Simulation summary

Crystal  Symmetry  Case  experiment  Theory  Remark  Result
BaLaGaO4  P212121  holes  -  HSE06+SOC  -  thermopower at 900 K for a doping level of 1e+18 cm⁻³ 815 uV/K; thermopower at 900 K for a doping level of 1e+19 cm⁻³ 617 uV/K; thermopower at 900 K for a doping level of 1e+20 cm⁻³ 419 uV/K; thermopower at 900 K for a doping level of 1e+21 cm⁻³ 226 uV/K
BaO2Pt  Cmcm, orthorhombic  electron carriers  -  HSE06+SOC  -  peak τ-scaled power factor σS²/τ at room temperature 3.7 ×10¹⁰ W/(m K² s); peak τ-scaled power factor σS²/τ at 600 K 9.8 ×10¹⁰ W/(m K² s); peak τ-scaled power factor σS²/τ at 900 K 18 ×10¹⁰ W/(m K² s)
rhombohedral Bi  R-3m  -  highest zone-centre phonon 2.9 THz (A7, A1g mode, pump-probe coherent phonon)  r2SCAN+rVV10  without LO-TO splitting  highest phonon wavenumber at q = 0 (without LO–TO splitting) 110 cm^-1
high carnegieite (AlNaO4Si)  -  -  AlNaO4Si (nepheline, P63): static permittivity 6.82 (natural mineral)  DFT (r2SCAN)  has imaginary modes  total (electronic + ionic) dielectric constant 6
NiO6RhTe  P42nm, tetragonal  -  -  PBEsol+U  -  largest thickness-shear coupling k² 1.4 %; maximum e31,f 0.64 C/m²; maximum harvesting FOM (e31,f)²/(ε_0ε_r) 2.5 GPa
Ga2O3  P63/mmc, hexagonal  at a temperature of 300 K  Ga2O3 (β, C2/m): thermal conductivity 0.2 W/(cm K), or 20 W/(m K)  DFT (r2SCAN)  -  lattice thermal conductivity along the a axis 5.9 W/(m·K); κL,b 5.9 W/(m·K); lattice part of the thermal conductivity along c 6.7 W/(m·K)
Nb2O8Sr3  R-3m, rhombohedral  electron carriers  -  HSE06+SOC  -  thermopower at 900 K for a doping level of 1e+18 cm⁻³ -536 uV/K; thermopower at 900 K for a doping level of 1e+19 cm⁻³ -339 uV/K; thermopower at 900 K for a doping level of 1e+20 cm⁻³ -160 uV/K
Ba3In2O5F2  I4/mmm  electrons  -  HSE06+SOC  -  thermopower at 600 K for a doping level of 1e+18 cm⁻³ -471 uV/K; thermopower at 600 K for a doping level of 1e+19 cm⁻³ -277 uV/K; thermopower at 600 K for a doping level of 1e+20 cm⁻³ -108 uV/K
Ba2N3Pu  Cmcm, orthorhombic  -  -  DFT (r2SCAN)  -  volume 21 Å³ per atom
Be2SnSiP4  I-4  -  -  r2SCAN+SOC  -  intrinsic a-axis thermopower at 600 K -58 uV/K; intrinsic a-axis thermopower at 900 K -13 uV/K; intrinsic Seebeck coefficient along the c axis at 600 K 446 uV/K; intrinsic Seebeck coefficient along the c axis at 900 K 357 uV/K
CaO3Sr2  P-3m1, trigonal  -  -  DFT (r2SCAN)  -  vibrational free energy at 50 K 45 meV per atom; vibrational free energy at 100 K 43 meV per atom; vibrational free energy at 200 K 31 meV per atom; vibrational free energy at 298 K 10 meV per atom; vibrational free energy at 600 K -96 meV per atom; vibrational free energy at 1000 K -295 meV per atom
LaP7  P21/c, monoclinic  -  -  HSE06+SOC  -  undoped Seebeck coefficient along the best-conducting direction at 900 K -608 uV/K; undoped Seebeck coefficient along the second-best conducting direction at 900 K 199 uV/K; Seebeck coefficient α without doping (third most conductive axis, T = 900 K) -108 uV/K
CdGeIn2N4  I-42m, tetragonal  -  -  r2SCAN+SOC  The undoped crystal's own electrons and holes change the coefficient by 10 μV/K or more up to 10¹⁹ per cm³ at 600 K and up to 10²⁰ at 900 K, and the second set's often at heavier doping and lower temperature too. Those values, of which some even have their sign reversed, hang on the gap, and on giving electrons and holes the same relaxation time. r2SCAN usually makes a gap too narrow. HSE06 gives these bands a gap of 1.16 eV  carrier concentration n = p in the undoped material at room temperature 8e+14 cm^-3; carrier concentration n = p in the undoped material at 600 K 3.1e+17 cm^-3; carrier concentration n = p in the undoped material at 900 K 2.9e+18 cm^-3
O6RhSrTe  P312, trigonal  -  -  DFT (r2SCAN)  -  average on-site IFC (Sr) 96 N/m; average on-site IFC (Rh) 587 N/m; average on-site IFC (Te) 658 N/m; average on-site IFC (O) 227 N/m
CaMg(AsO4)F  C2/c  electrons  -  HSE06+SOC  -  peak τ-scaled power factor σS²/τ at room temperature 2.8 ×10¹⁰ W/(m K² s); peak τ-scaled power factor σS²/τ at 600 K 7.8 ×10¹⁰ W/(m K² s); peak τ-scaled power factor σS²/τ at 900 K 14 ×10¹⁰ W/(m K² s)
O7Rb6Si2  P21/c, monoclinic  electron carriers  -  r2SCAN+SOC  -  peak τ-scaled power factor σS²/τ at room temperature 2.7 ×10¹⁰ W/(m K² s); peak τ-scaled power factor σS²/τ at 600 K 7.5 ×10¹⁰ W/(m K² s); peak τ-scaled power factor σS²/τ at 900 K 14 ×10¹⁰ W/(m K² s)
Y6NiSi2S14  P3  at 600 K  -  DFT (r2SCAN)  -  median mean free path of heat carriers 18 nm; median group velocity of heat-carrying phonons 3.1 km s⁻¹; median lifetime of heat-carrying phonons 4.6 ps
B2MgNi3  P6422, hexagonal  -  -  DFT (r2SCAN)  -  relative volume increase due to zero-point motion 0.84 % of volume; mean atomic volume Vat (T = 300 K) 9.94 Å³ per atom; ρ(300 K) 6.18 g/cm³; B_static 207 GPa; volumetric elastic modulus at 0 K 200 GPa; volumetric elastic modulus at room temperature 197 GPa
ZnInGaSeS3  P1  -  -  DFT (r2SCAN)  signs depend on the cell's orientation  EO coefficient r52 3.28 pm/V; EO coefficient r41 3.27 pm/V; EO coefficient r63 2.95 pm/V; EO coefficient r43 0.47 pm/V; EO coefficient r51 -0.46 pm/V; EO coefficient r22 0.43 pm/V
CrK3MnO8  R3m, rhombohedral  electron carriers  -  r2SCAN+SOC  The undoped crystal's own electrons and holes change the coefficient by 10 μV/K or more up to 10¹⁸ per cm³ at 600 K and up to 10²⁰ at 900 K, and the second set's often at heavier doping and lower temperature too. Those values, of which some even have their sign reversed, hang on the gap, and on giving electrons and holes the same relaxation time. r2SCAN usually makes a gap too narrow. HSE06 gives these bands a gap of 2.05 eV; The electrons are so heavy that they may hop rather than move in bands, which the calculation assumes  thermopower at 600 K for a doping level of 1e+18 cm⁻³ -728 uV/K; thermopower at 600 K for a doping level of 1e+19 cm⁻³ -657 uV/K; thermopower at 600 K for a doping level of 1e+20 cm⁻³ -460 uV/K; thermopower at 600 K for a doping level of 1e+21 cm⁻³ -259 uV/K
H8KN3  C2221, orthorhombic  electron carriers  -  HSE06+SOC  -  thermopower at room temperature for a doping level of 1e+18 cm⁻³ -398 uV/K; thermopower at room temperature for a doping level of 1e+19 cm⁻³ -208 uV/K; thermopower at room temperature for a doping level of 1e+20 cm⁻³ -66 uV/K
TlDySe2  R-3m  holes  -  hybrid DFT (HSE06)  -  thermopower at 900 K for a doping level of 1e+18 cm⁻³ 479 uV/K; thermopower at 900 K for a doping level of 1e+19 cm⁻³ 285 uV/K; thermopower at 900 K for a doping level of 1e+20 cm⁻³ 120 uV/K
half-Heusler HfCoBi  F-43m  -  -  DFT (r2SCAN)  -  single-crystal elastic constant C11 265 GPa; single-crystal elastic constant C12 71.9 GPa; single-crystal elastic constant C44 61.0 GPa
La4O13Si3Sr  P63, hexagonal  -  -  DFT (r2SCAN)  -  frequency of the highest polar LO mode 995 cm^-1
La3O7Sb  Cmcm, orthorhombic  valence-band holes  -  r2SCAN+SOC  -  thermopower at 600 K for a doping level of 1e+18 cm⁻³ 705 uV/K; thermopower at 600 K for a doping level of 1e+19 cm⁻³ 507 uV/K; thermopower at 600 K for a doping level of 1e+20 cm⁻³ 311 uV/K; thermopower at 600 K for a doping level of 1e+21 cm⁻³ 132 uV/K
ErLiSe2  R-3m, rhombohedral  -  -  DFT (r2SCAN)  -  frequency of the highest phonon mode 320 cm^-1; ωLO,max at Γ 319 cm^-1; average phonon frequency ⟨ω⟩ 140 cm^-1; θD (from mean phonon frequency) 269 K; maximum phonon gap 0 cm^-1; vibrational zero-point energy 26.1 meV per atom
Sb4Se3S3  P21/m  -  -  r2SCAN+rVV10  -  one-dimensional rms displacement of Sb atoms at 0 K 0.044 Å; one-dimensional rms displacement of Se atoms at 0 K 0.046 Å; one-dimensional rms displacement of S atoms at 0 K 0.057 Å
Ba3Cu2RuO9  P-3m1  at 300 K  -  DFT (r2SCAN)  -  third-order force as a percentage of the second-order force for classical thermal displacements 21; percentage share of four-phonon interactions in the scattering of heat-conducting phonons 17; tunnelling contribution as a percentage of thermal conductivity 23
Ge2Na2S6Zn  Cc, monoclinic  -  -  DFT (r2SCAN)  -  average on-site IFC (Na) 26 N/m; average on-site IFC (Zn) 107 N/m; average on-site IFC (Ge) 270 N/m; average on-site IFC (S) 139 N/m
ordered In0.25Ga0.75N  Cm, monoclinic  -  -  DFT (r2SCAN)  -  largest thickness-shear coupling k² 3.8 %; maximum e31,f 0.71 C/m²; maximum harvesting FOM (e31,f)²/(ε_0ε_r) 4.9 GPa
Ba4FeO8Ta  Cmmm, orthorhombic  -  -  r2SCAN+U  -  net spin moment 0.0 μB per atom
In2VO5  Pna21  -  -  r2SCAN+U  -  frequency of the highest phonon mode 864 cm^-1; ωLO,max at Γ 797 cm^-1; average phonon frequency ⟨ω⟩ 348 cm^-1; θD (from mean phonon frequency) 667 K; maximum phonon gap 0 cm^-1; vibrational zero-point energy 64.7 meV per atom